Crystal; Space group; System; Functional; Remark; Result
gas-phase reaction B(NEtMe)3 → BH(NEtMe)2 + MeN=CHMe; -; -; transition-state theory on PBE0-D3(BJ); not checked against measurements; "log10(k∞/s⁻¹) at 200 °C -17.0; log10(k∞/s⁻¹) at 300 °C -11.6; log10(k∞/s⁻¹) at 400 °C -7.7"
Mo(110)-(2×1) with 0.5 ML of O in threefold hollow sites; -; Zr atom (bonded to 4 N, and to 2 O of the surface) of intact adsorbed Zr(NMe2)4, adsorbed at an areal density of 0.89/nm²; PBEsol ΔSCF on r2SCAN+rVV10 geometries; "not checked against measurements; partly dissociated, with a bond stretched by over 18%; less sure for a transition metal in a compound"; core-level Zr 3d5/2 binding-energy shift (relative to Zr bonded to 4 N in gaseous Zr(NMe2)4, after adding the adsorbate-free surface's work function) 0.73 eV
α-cristobalite SiO2(101) with 4.9 single silanols per nm²; -; "O atom (in C2H8HfInO3; bonded to H, Hf and In) of the adsorbed product of the step Hf-O-H* + InMe3 → Hf-O-InMe2* + CH4 (earlier: HfCl4 binds at O-H and loses Cl as HCl, then H2O replaces the grafted group's Cl with OH, releasing HCl (three times)), coverage 0.61 per nm²"; PBEsol ΔSCF on r2SCAN+rVV10 geometries; "not checked against measurements; the product may have lower forms"; ΔE_B(O 1s) relative to O bound to 2 H in H2O(g) -1.80 eV
β-trisilicon tetranitride; P63/m; H interstitial, total magnetization (μB): 0 for q = +1, 1 for q = 0, metastable minimum for q = +1; HSE06; "a lower electronic state was found; one charge is never the lowest (negative U); the carrier changes its orbital on the way; one vibration describes it poorly; from an extrapolated curve; such barriers missed their lab check, and real ones can be far lower"; "classical thermal barrier for electron capture from the 1D configuration-coordinate model, starting charge state +1 0.10 eV; Marcus barrier height for electron trapping at the defect with charge +1 0.14 eV; non-radiative hole-capture barrier by Marcus theory, starting from charge state 0 0.00 eV"